Calculated properties

We ran r²SCAN on an O atom (bonded to 2 In and 1 Zn; 2.97 Å from the defect) at an O vacancy holding one H (charge +1; as H on metal; the missing O was bonded to 2 In, 1 Ga and 1 Zn; nearest metals In at 2.0 Å, Zn at 2.1 Å, Ga at 2.2 Å, In at 2.8 Å and Zn at 3.2 Å) in non-crystalline InGaZnO$_{4}$ (remark: such values missed their lab check; a learned potential made the glass) and found that its ¹⁷O quadrupolar coupling constant C_Q is 5.50 MHz and its asymmetry parameter η of the electric field gradient tensor is 0.50.